Simulation summary

MgIn3(100) surface in I4/mmm, No. 139, 9.2-Å-thick slab | PBE+D3(BJ) (remark: doubtful: it includes the strain energy of another functional's geometry) | surface energy: 0.72 J/m²
MnNbO4(100) surface in I-4m2, No. 119, 7.9-Å-thick slab | GGA-PBE | surface energy: 0.42 J/m²
zinc blende boron phosphide(110) surface, 16.0-Å-thick slab | GGA-PBEsol | surface energy: 2.22 J/m²
perovskite YTiO3(001) surface, 7.8-Å-thick slab | MACE-MPA-0 (machine-learned potential) | surface energy: 1.03 J/m²
fcc nickel(111) surface, 4.0-Å-thick slab | AM05 | surface energy: 2.67 J/m²; vs experiment: Ni (Fm-3m): mean surface energy = 2.28 J/m²
In2NAs in P3m1, (11-20) surface, 7.9 Å film | PET-OMAD-S (machine-learned potential) | surface energy: 0.29 J/m²
GeSiO4 in Cmmm, (010) surface, 15.3 Å film | PBE+D3(BJ) (remark: doubtful: it includes the strain energy of another functional's geometry) | surface energy: 1.35 J/m²
WMoSi4(110) surface in Cmme, No. 67, 5.9-Å-thick slab | GGA-PBE | surface energy: 2.39 J/m²
zinc-blende InAs in F-43m, (110) surface, 13.1 Å film | DFT-LDA (remark: doubtful: it includes the strain energy of another functional's geometry) | surface energy: 0.62 J/m²; vs experiment: surface energy = 0.43 J/m² (single crystal, (110) face, indentation)
MnP-type IrSi in Pnma, (001) surface, 12.6 Å film | revPBE (remark: doubtful: it includes the strain energy of another functional's geometry) | surface energy: 2.14 J/m²
Mg4Ni3(110) surface in C2/m, No. 12, 11.4-Å-thick slab | r²SCAN | surface energy: 1.17 J/m²
WVO4(010) surface in Cmmm, No. 65, 6.9-Å-thick slab | GGA-PBE | surface energy: 0.69 J/m²